Calculated properties

Task: estimate the r2SCAN meta-GGA result for W₃OsC₂ (tungsten osmium carbide) [No. 187].
Answer: density 17.70 g/cc, energy above the convex hull of competing phases 60 meV per atom, E_coh per atom 7.94 eV per atom and Fermi-level density of states 0.31 per eV per atom

Task: estimate the r2SCAN meta-GGA result for SrCO₃ (strontium carbonate) [No. 189].
Answer: density 3.85 g/cc, energy above the convex hull of competing phases 390 meV per atom and E_coh per atom 5.66 eV per atom
Experimentally, SrCO3 (Pnma) has a density of 3.7 g/cm³ (288 to 298 K).

Q: What does r2SCAN+rVV10 give for CsV₂Se₂ (cesium vanadium selenide) [No. 139]?
A: The spin-spiral stabilization energy relative to the most stable collinear configuration is 0.0 meV per magnetic atom, the spin-spiral rotation angle per unit length is 0 ° per nm, the departure from collinearity between the closest mutually rotated neighbouring moments in the spiral is 0.00 degrees and the fraction of the spin-twist energy cost canceled by competing exchange interactions is 5 %.

Q: What does HSE06 hybrid DFT give for AlB₃N₄ [No. 215]?
A: The calculated bandgap is 5.0 eV.

Q: What does GGA-PBEsol give for the Hf-Pd-Cu compound Hf₁₇Pd₆Cu₂ [No. 139]?
A: The volume is 19 Å³/atom.

Q: What does r2SCAN+rVV10 give for ZnGeSb₂ [No. 11]?
A: The compression modulus is 54 GPa.

Task: estimate the r2SCAN+rVV10 result for the (110) surface of SrSnSe2 [P4/mmm].
Answer: valence band maximum below the vacuum level 3.7 eV

Q: What does r2SCAN+U give for CaNiIn₂O₅ (calcium nickel indium oxide) [No. 55] (remark: the magnetic order is undecided)?
A: The largest atom-resolved magnetic moment is 1.70 μB, the volume magnetization μ_0M is 0.00 T and the energy by which FM order is favored over the best competing order is 0.0 meV per magnetic atom.

Task: estimate the r2SCAN+U result for WMoO₄ (tungsten molybdenum oxide) [No. 26].
Answer: calculated smallest direct band-gap energy E_g,dir 0.99 eV

Q: What does r2SCAN meta-GGA give for MgZnS₂ (magnesium zinc sulfide) [No. 33]?
A: The ε_∞ (r2SCAN) is 4.49.

Task: estimate the r2SCAN meta-GGA result for KSb3S6 [C2/c].
Answer: net magnetic moment μ 0.0 μ_B/atom

Q: What does r2SCAN+U+rVV10 give for Cr₂(CO₃)₃ [No. 165]?
A: The volume is 10 Å³/atom.